Simulation summary

compound; space group; system; theory; remark; result; observed
KCr3O8; C2/m; +2% uniaxial strain along [001]; DFT-LDA; -; magnetic moment per atom 0.25 μ_B/atom; -
Cd1 Mg1 O6 Sn2; R3; -; PBEsol+D3; -; average electron effective mass 0.22 mₑ; -
LiPF6; R-3; +1% biaxial strain in the (0001) plane; GGA-PBE; doubtful; orientationally averaged effective hole mass (harmonic average) 7.443 mₑ; -
Pt1 Si2 Ti1; Pmn21; -; PET-OMAD-S (machine-learned potential); -; bulk elastic modulus 168 GPa; -
TcO2; P21/c; -; MACE-MPA-0 (machine-learned potential); -; ΔHf -1.57 eV per atom; formation enthalpy -103.7 kcal/mol (298 K)
H2 Mo1 O6 Zr1; R-3; -; PET-OMAD-S (machine-learned potential); -; atomic volume 9.0 Å³/atom; -
Al3 Ga1 O6; Cm; +1.5% isotropic strain within the (010) plane; r²SCAN; without LO-TO splitting; ω_max(Γ) 794 cm-1; -
MgMn2Se3; Cmcm; +3% biaxial strain in the (001) plane; PET-OMat-S (machine-learned potential); -; atomic volume 21.4 Å³/atom; -
Au1 Sn3; I4/mmm; -; PW91; -; electronic density of states near the Fermi level (within about 0.2 eV) 0.458 states/eV per atom; -
Bi1 Li5 O1; F-43m; -; MACE-MPA-0 (machine-learned potential); -; ΔHf -0.87 eV per atom; -
B3 Fe2 Ni1; Cmcm; (001)-plane biaxial strain: -4.5%, cell clamped out of plane; GGA-PBE; -; "mean nearest-neighbor separation 1.903 Å; d_min(B–first shell) 1.787 Å; largest B–ligand distance in the first coordination shell 2.121 Å"; -
Ni1 Ru3 Si4; Pm; -; SevenNet-0 (machine-learned potential); -; atomic volume 13.4 Å³/atom; -